Computed values

Formula & Space group & Case & Theory & Remark & a$_{iso}$(⁹¹Zr) [MHz] \\
\hline
ordered Hf$_{0.5}$Zr$_{0.5}$O$_2$ & Pc, no. 7 & missing O atom next to W substituting for Hf, polar orthorhombic phase, Hf and Zr in alternate (001) planes, charge +1, spin 1/2, on the O site with 2 Hf and 2 Zr at a mean 2.19 Å, about C1 symmetry, nucleus: Zr with 6 O at 2.03 to 2.34 Å, 3.35 Å from the atom with the most spin & HSE06 & hardly checked against measurements for such a metal; the isotropic part is numerically unsure by about 3 MHz; the isotropic part lacks core polarization & 6.76 \\
monoclinic ZrO2 & P21/c & Al on Zr's site next to La on Zr's site, charge -1, spin 1/2, about C1 symmetry, nucleus: Zr with 7 O at 2.02 to 2.34 Å, 3.62 Å from the atom with the most spin & r²SCAN on HSE06 geometries & this charge is never the stable one; the isotropic part is numerically unsure by about 3 MHz; the isotropic part lacks core polarization; in a test radical the isotropic part was over 25% off the all-electron value & 4.39 \\
zircon-type ZrSiO$_4$ & - & missing O atom next to P substituting for Si, charge 0, spin 1/2, about Cs symmetry, nucleus: Zr with 7 O at 2.15 to 2.29 Å, with the most spin & PBEsol on HSE06 geometries & hardly checked against measurements for such a metal; much of the isotropic part may be the PAW potential's error; the isotropic part is numerically unsure by about 3 MHz; the orbital term is left out, and may be large; the isotropic part lacks core polarization & 11.8 \\